DFT results

CdS (0001) with a TiRu overlayer
functional: r2SCAN with HSE06 band edges
remark: this method failed its lab check
electron barrier: 0.17 eV
hole barrier: 1.99 eV